SrPbLa2CoTe2O12 [R3] by DFT (PBEsol) (remark: doubtful: two programs disagree under PBEsol) → net magnetization 0.16 μB/atom
monoclinic LiFeI₄ [P2/m], (010)-layered antiferromagnetic order by HSE03 → net magnetization 0.00 μB/atom
tetragonal Co₂FeSi [P4₂/mmc] by BEEF-vdW → net magnetization 1.27 μB/atom; vs experiment: Co2FeSi (full Heusler, Fm-3m): saturation moment per atom = 1.48 μB
rhombohedral Pb₂CdV₆O₁₈ [R3m] by PBE+U → net magnetization 0.00 μB/atom
Ag2FeSiS4 [Pc], spins parallel by DFT (PBEsol) → net magnetization 0.50 μB/atom
trigonal Co₃Pt₂ [P-3m1], (0001) in-plane biaxial strain of +1.5%, no out-of-plane cell relaxation by DFT (PBEsol) (remark: doubtful) → net magnetization 1.10 μB/atom
MnNiZn6 [I4/mmm] by MGGAC → net magnetization 0.00 μB/atom
cubic NaMoTl₂F₆ [Fm-3m] by DFT (LDA) → net magnetization 0.30 μB/atom
RhCo3 [P-6m2], on the lattice of FeCo3 by MVS → net magnetization 1.48 μB/atom
Ir3Ga [Fm-3m] by DFT (PBEsol) → net magnetization 0.09 μB/atom
tetragonal FePd₅ [P4/mmm] by rMS-RPBEl → net magnetization 0.77 μB/atom
ZnVAlO4 [Imma], spins ferromagnetic by BEEF-vdW → net magnetization 0.29 μB/atom
tetragonal Rh₃Co₅ [I-4m2], in the unit cell of Rh₃Ir₅ by DFT (r2SCAN) → net magnetization 1.66 μB/atom
monoclinic FePt₃Pd₈ [P2/m] by DFT (r2SCAN) → net magnetization 0.59 μB/atom
monoclinic Mn₂Fe₃Co₂ [Cm], +1.8% [010]/[001] shear strain by HSE12 → net magnetization 2.77 μB/atom
shandite Co₃Sn₂S₂, -1% equibiaxial strain in (10-10) by vdW-DF2 → net magnetization 0.14 μB/atom; vs experiment: unstrained Co3Sn2S2 (shandite, R-3m): saturation moment per atom = 0.13 μB
FeCo3Ni3 [P63/m], -3.6% biaxial strain in the (0001) plane by DFT (r2SCAN) → net magnetization 1.41 μB/atom
hexagonal CePt₂Zn₃ [P6/mmm], -3% equibiaxial strain in (0001) by TASK → net magnetization 0.12 μB/atom
orthorhombic TiWMoCo [Imm2], ε = +1% along [010], all other strain components zero by hybrid DFT (HSE06) → net magnetization 0.38 μB/atom
cubic TiCoPtAl [F-43m] by vdW-DF-cx → net magnetization 0.36 μB/atom
rhombohedral TiTa₂MoO₆ [R3] by DFT (PBEsol) → net magnetization 0.18 μB/atom
tetragonal copper nitroprusside (FeCuC₅N₆O), +1.6% equibiaxial strain in (110) by DFT (PBEsol) → net magnetization 0.07 μB/atom
monoclinic C₄H₁₂CuN₂O₄ [P2₁/c], at p = 2 GPa by HSE06+D3 → net magnetization 0.04 μB/atom
tetragonal Pt₂Ni₃ [I4/mmm] by DFT (r2SCAN) → net magnetization 0.62 μB/atom